Simulation summary

Meep, on r2SCAN gives niobium diphosphide (Cmc21, no. 36) a wire-grid PER at 365 nm of 43.5 dB and a TM transmittance of the wire-grid polarizer at 365 nm of 61 %. DFT-r2SCAN predicts that Tl2AgInSb2Te2Se4 (C2/m) has a calculated Eg of 0.47 eV. Boltzmann equation in r2SCAN+rVV10 gives ZnInPS (R3m, no. 160) (temperature: 300) an isotropically averaged lattice contribution to the thermal conductivity at room temperature (vdW-corrected r2SCAN) of 15.4 W m-1 K-1, a κ_lat along the lowest-conductivity axis (T = 300 K, BTE, r²SCAN) of 14.73 W m-1 K-1, a lattice thermal conductivity anisotropy ratio κ_max/κ_min at room temperature (BTE, r2SCAN) of 1.14, a mean phonon Γ/ω at room temperature (r2SCAN BTE) of 1.93 % and a fractional contribution of intermode tunnelling to κph at room temperature from the phonon Boltzmann equation in r2SCAN of 0.72 %. DFT-r2SCAN gives SrPtSb2 (Cmcm, no. 63) a smallest principal value of the phonon-limited resistivity tensor at room temperature of 22.47 μΩ cm. DFT-r2SCAN gives Pb3Sb4O9 (R3c) a V/N of 18.9 A^3/atom. r2SCAN+DMFT at 600 K with no U on the anions and a fixed double counting, paramagnetic, from the conductivity under 0.5 eV gives Mn5FeAs4 (P-4m2) (double counting: fixed, bands: r2scan, kelvin: 600, wavelength: 5000) a DMFT plasma energy from the partial conductivity sum rule with a cutoff of 0.5 eV of 2.45 eV. DFT-r2SCAN gives silicon phosphide(120) surface (P42/m, no. 84) a work function of 4.08 eV. r2SCAN+rVV10 gives the (100) surface of LaMgSb2 (Pbcm) a γ_surf of 0.90 J/m2.